Relaxed structures from a DFT study of these cases:
- Sc in place of one Si atom in the top plane of the Si-terminated tetragonal MoSi2(112) surface
- Sc in place of one Si atom 0.5 Å below the Si-terminated tetragonal MoSi2(112) surface
- Sc in place of one Si atom 2.5 Å below the Si-terminated tetragonal MoSi2(112) surface
- Sc in place of one Si atom 4.4 Å below the Si-terminated tetragonal MoSi2(112) surface

They can include metastable forms, forms that only their symmetry keeps from distorting, and reference structures, such as a clean host or a free molecule. Many lattices were held, and may come from another functional. Learned potentials proposed many of the starting structures, and made any amorphous part.

A slab (20 Mo, 1 Sc and 47 Si atoms), relaxed in rev-vdW-DF2 with the first 20 atoms held:
68
Lattice="9.0932 0 0 -4.5466 9.0856 0 0 0 24" pbc="T T F"
Si 2.273 3.452 5.5
Si 6.82 3.452 5.5
Si -2.273 7.995 5.5
Si 2.273 7.995 5.5
Si 0 2.289 6.172
Si 4.546 2.289 6.172
Si 0 6.832 6.172
Si 4.546 6.832 6.172
Mo 2.273 1.168 6.82
Mo 6.82 1.168 6.82
Mo -2.273 5.711 6.82
Mo 2.273 5.711 6.82
Si 0 0.047 7.468
Si 4.546 0.047 7.468
Si 0 4.59 7.468
Si 4.546 4.59 7.468
Si 2.273 3.426 8.141
Si 6.82 3.426 8.141
Si -2.273 7.969 8.141
Si 2.273 7.969 8.141
Mo 0.002 2.293 8.787
Mo 4.545 2.293 8.788
Mo 0 6.835 8.787
Mo 4.547 6.835 8.787
Si 2.273 1.162 9.403
Si 6.82 1.163 9.406
Si -2.274 5.704 9.404
Si 2.273 5.704 9.402
Si -0.001 0.01 10.1
Si 4.549 0.01 10.099
Si 0 4.548 10.1
Si 4.546 4.548 10.1
Mo 6.819 3.421 10.735
Mo -2.273 7.963 10.741
Mo 2.273 7.963 10.733
Mo 2.273 3.42 10.755
Si 0.002 2.306 11.441
Si 4.545 2.307 11.442
Si 0.003 6.844 11.43
Si 4.547 6.845 11.432
Si 2.274 1.147 12.063
Si 6.82 1.141 12.081
Si -2.274 5.674 12.077
Si 2.274 5.678 12.065
Mo 4.559 0.014 12.707
Mo 9.076 0.016 12.704
Mo -0.009 4.559 12.716
Mo 4.555 4.558 12.715
Si 6.82 3.382 13.295
Si -2.263 7.935 13.294
Si 2.284 7.947 13.297
Si 2.269 3.408 13.369
Si -0.019 6.82 14.163
Si 4.528 6.825 14.17
Si 0.025 2.315 14.273
Si 4.514 2.314 14.265
Mo 2.267 1.025 14.57
Mo 6.817 1.119 14.645
Mo -2.273 5.627 14.643
Mo 2.274 5.686 14.603
Si 4.478 0.023 15.31
Si 9.042 0.024 15.31
Si 0.022 4.592 15.348
Si 4.507 4.59 15.347
Si 6.793 3.341 15.759
Si -2.524 7.855 15.753
Si 2.007 7.864 15.754
Sc 2.255 3.184 16.139

A slab (20 Mo, 1 Sc and 47 Si atoms), relaxed in rev-vdW-DF2 with the first 20 atoms held:
68
Lattice="9.0932 0 0 -4.5466 9.0856 0 0 0 24" pbc="T T F"
Si 2.273 3.452 5.5
Si 6.82 3.452 5.5
Si -2.273 7.995 5.5
Si 2.273 7.995 5.5
Si 0 2.289 6.172
Si 4.546 2.289 6.172
Si 0 6.832 6.172
Si 4.546 6.832 6.172
Mo 2.273 1.168 6.82
Mo 6.82 1.168 6.82
Mo -2.273 5.711 6.82
Mo 2.273 5.711 6.82
Si 0 0.047 7.468
Si 4.546 0.047 7.468
Si 0 4.59 7.468
Si 4.546 4.59 7.468
Si 2.273 3.426 8.141
Si 6.82 3.426 8.141
Si -2.273 7.969 8.141
Si 2.273 7.969 8.141
Mo 0 2.295 8.784
Mo 4.547 2.292 8.796
Mo 0 6.837 8.794
Mo 4.547 6.837 8.79
Si 2.275 1.162 9.401
Si 6.818 1.162 9.401
Si -2.271 5.707 9.408
Si 2.271 5.707 9.408
Si 0 0.002 10.09
Si 4.547 0.004 10.102
Si 4.547 4.544 10.091
Si 0 4.56 10.115
Mo 2.275 3.424 10.755
Mo 6.817 3.423 10.755
Mo -2.279 7.971 10.751
Mo 2.279 7.971 10.751
Si 0 2.303 11.363
Si 4.546 2.309 11.423
Si 0.001 6.85 11.444
Si 4.548 6.825 11.415
Si 2.289 1.153 12.08
Si 6.805 1.152 12.079
Si -2.273 5.689 12.077
Si 2.274 5.688 12.076
Mo 0 0.009 12.693
Mo 4.546 0.012 12.723
Mo 4.547 4.545 12.718
Mo 0 4.556 12.695
Si -2.249 7.952 13.325
Si 2.256 7.952 13.324
Si 2.236 3.446 13.382
Si 6.853 3.444 13.381
Si -0.001 2.141 13.896
Si 4.544 2.288 14.129
Si 4.541 6.857 14.162
Si -0.004 6.762 14.299
Mo -2.334 5.677 14.637
Mo 2.332 5.681 14.635
Mo 2.269 1.15 14.658
Mo 6.824 1.15 14.658
Si 4.52 0.01 15.303
Si 9.062 0.023 15.297
Si 4.543 4.626 15.303
Sc -0.005 4.149 15.562
Si -2.443 7.889 15.828
Si 2.203 7.891 15.833
Si 2.591 3.368 15.908
Si 6.494 3.365 15.907

A slab (20 Mo, 1 Sc and 47 Si atoms), relaxed in rev-vdW-DF2 with the first 20 atoms held:
68
Lattice="9.0932 0 0 -4.5466 9.0856 0 0 0 24" pbc="T T F"
Si 2.273 3.452 5.5
Si 6.82 3.452 5.5
Si -2.273 7.995 5.5
Si 2.273 7.995 5.5
Si 0 2.289 6.172
Si 4.546 2.289 6.172
Si 0 6.832 6.172
Si 4.546 6.832 6.172
Mo 2.273 1.168 6.82
Mo 6.82 1.168 6.82
Mo -2.273 5.711 6.82
Mo 2.273 5.711 6.82
Si 0 0.047 7.468
Si 4.546 0.047 7.468
Si 0 4.59 7.468
Si 4.546 4.59 7.468
Si 2.273 3.426 8.141
Si 6.82 3.426 8.141
Si -2.273 7.969 8.141
Si 2.273 7.969 8.141
Mo 0 2.296 8.786
Mo 4.547 2.294 8.797
Mo 0 6.832 8.791
Mo 4.547 6.832 8.787
Si 2.274 1.162 9.405
Si 6.819 1.162 9.405
Si -2.275 5.7 9.402
Si 2.275 5.7 9.402
Si 0 0.002 10.091
Si 4.547 0.013 10.094
Si 0.001 4.548 10.129
Si 4.547 4.546 10.097
Mo -2.274 7.968 10.735
Mo 2.274 7.968 10.735
Mo 2.261 3.422 10.755
Mo 6.832 3.422 10.756
Si 0 2.298 11.398
Si 0 6.846 11.397
Si 4.547 6.832 11.417
Si 4.546 2.316 11.454
Si 2.295 1.139 12.09
Si 6.799 1.139 12.09
Si -2.255 5.687 12.066
Si 2.254 5.687 12.066
Mo 0.001 0.002 12.695
Mo 4.546 4.578 12.688
Mo 0 9.077 12.699
Mo -0.001 4.525 12.785
Si 2.416 3.405 13.335
Si 6.674 3.403 13.335
Si -2.293 7.959 13.326
Si 2.295 7.96 13.328
Si 0.002 2.145 13.976
Si 0.002 6.802 13.962
Si 4.546 6.843 14.21
Si 4.548 2.357 14.5
Mo 6.842 1.121 14.649
Mo -2.304 5.714 14.612
Mo 2.304 5.713 14.613
Mo 2.253 1.121 14.651
Si -0.002 9.062 15.282
Si 4.544 9.057 15.308
Si 4.546 4.624 15.358
Si -1.35 3.512 15.52
Si 1.369 3.504 15.532
Si -2.239 7.913 15.836
Si 2.221 7.917 15.841
Sc 0.007 5.91 16.377

A slab (20 Mo, 1 Sc and 47 Si atoms), relaxed in rev-vdW-DF2 with the first 20 atoms held:
68
Lattice="9.0932 0 0 -4.5466 9.0856 0 0 0 24" pbc="T T F"
Si 2.273 3.452 5.5
Si 6.82 3.452 5.5
Si -2.273 7.995 5.5
Si 2.273 7.995 5.5
Si 0 2.289 6.172
Si 4.546 2.289 6.172
Si 0 6.832 6.172
Si 4.546 6.832 6.172
Mo 2.273 1.168 6.82
Mo 6.82 1.168 6.82
Mo -2.273 5.711 6.82
Mo 2.273 5.711 6.82
Si 0 0.047 7.468
Si 4.546 0.047 7.468
Si 0 4.59 7.468
Si 4.546 4.59 7.468
Si 2.273 3.426 8.141
Si 6.82 3.426 8.141
Si -2.273 7.969 8.141
Si 2.273 7.969 8.141
Mo -0.003 2.301 8.784
Mo 4.55 2.301 8.783
Mo 0.007 6.831 8.792
Mo 4.54 6.831 8.794
Si 2.274 1.165 9.402
Si 6.82 1.154 9.398
Si -2.273 5.696 9.394
Si 2.274 5.704 9.413
Si -0.003 0.014 10.094
Si 4.551 0.016 10.091
Si 0.005 4.555 10.108
Si 4.54 4.554 10.107
Mo 6.821 3.421 10.75
Mo -2.272 7.972 10.66
Mo 2.271 7.95 10.748
Mo 2.269 3.41 10.753
Si 0.004 2.301 11.435
Si 4.541 2.305 11.435
Si -0.027 6.865 11.467
Si 4.582 6.861 11.47
Si -2.279 5.566 12.045
Si 2.272 1.118 12.086
Si 6.82 1.137 12.076
Si 2.275 5.679 12.085
Mo 4.603 0.068 12.677
Mo 9.038 0.051 12.688
Mo 0.008 4.549 12.746
Mo 4.533 4.543 12.739
Si 2.268 3.378 13.329
Si 6.817 3.372 13.347
Si 2.289 7.931 13.318
Sc -2.244 7.822 13.364
Si -0.02 2.262 14.183
Si 4.534 2.26 14.204
Si -0.001 6.725 14.333
Si 4.508 6.79 14.313
Mo 2.273 5.641 14.645
Mo 2.257 1.141 14.68
Mo 6.816 1.079 14.652
Mo -2.29 5.519 14.767
Si 9.061 0.036 15.322
Si 4.483 4.493 15.344
Si -0.163 9.056 15.286
Si -0.006 4.468 15.369
Si 2.183 3.305 15.848
Si 6.68 3.26 15.842
Si 1.939 7.86 15.791
Si -2.731 7.789 16.028

A slab (20 Mo, 1 Sc and 47 Si atoms), relaxed in rev-vdW-DF2 with the first 20 atoms held:
68
Lattice="9.0932 0 0 -4.5466 9.0856 0 0 0 24" pbc="T T F"
Si 2.273 3.452 5.5
Si 6.82 3.452 5.5
Si -2.273 7.995 5.5
Si 2.273 7.995 5.5
Si 0 2.289 6.172
Si 4.546 2.289 6.172
Si 0 6.832 6.172
Si 4.546 6.832 6.172
Mo 2.273 1.168 6.82
Mo 6.82 1.168 6.82
Mo -2.273 5.711 6.82
Mo 2.273 5.711 6.82
Si 0 0.047 7.468
Si 4.546 0.047 7.468
Si 0 4.59 7.468
Si 4.546 4.59 7.468
Si 2.273 3.426 8.141
Si 6.82 3.426 8.141
Si -2.273 7.969 8.141
Si 2.273 7.969 8.141
Mo 0 2.3 8.744
Mo 4.547 2.28 8.786
Mo 0 6.822 8.795
Mo 4.546 6.842 8.788
Si 2.242 1.174 9.425
Si 6.853 1.175 9.425
Si -2.272 5.701 9.399
Si 2.272 5.702 9.4
Si 4.548 0.003 10.084
Si 0 4.525 10.107
Si 4.546 4.545 10.093
Si 4.548 9.075 10.111
Mo 2.329 3.456 10.728
Mo 6.763 3.457 10.729
Mo -2.265 7.95 10.745
Mo 2.263 7.95 10.747
Si 4.546 2.295 11.431
Si 0.001 6.843 11.416
Si 4.548 6.809 11.414
Sc -0.001 2.28 11.672
Si 2.346 1.082 12.093
Si 6.745 1.083 12.096
Si -2.288 5.684 12.084
Si 2.285 5.682 12.082
Mo 4.543 0.004 12.742
Mo 4.545 4.538 12.735
Mo -0.001 4.685 12.772
Mo 4.544 8.952 12.774
Si 2.216 3.388 13.293
Si 6.875 3.389 13.289
Si -2.269 7.91 13.316
Si 2.285 7.907 13.315
Si 4.534 2.293 14.191
Si -0.028 6.823 14.202
Si 4.523 6.787 14.19
Si -0.008 2.3 14.516
Mo 2.27 1.094 14.655
Mo 6.809 1.091 14.656
Mo -2.272 5.623 14.668
Mo 2.265 5.617 14.667
Si 4.526 4.552 15.328
Si 4.488 0.038 15.355
Si -0.019 4.561 15.38
Si 4.469 9.044 15.38
Si 2.293 3.305 15.788
Si 6.662 3.3 15.772
Si -2.53 7.841 15.776
Si 1.983 7.83 15.769
